At the r2SCAN+rVV10 level, Mg3W4Se4S4Cl6 [P3, #143] shows a ρ_calc of 5.32 g/cm^3, a ΔE vs. competing phases of 21 meV atom⁻¹ and a cohesive energy (E_coh) of 4.69 eV atom⁻¹.
According to DD-r2SCANH with spin-orbit coupling, HgInGaSe2S2 [C2, #5] has a calculated band-gap energy of 2.1 eV.
According to r2SCAN, LiCuO [I4/mmm, #139] has a net magnetization of 0.0 Bohr magnetons per atom.
At the r2SCAN level, CdUO4(11-1) [P21/c, #14] shows an IP of 6.5 eV.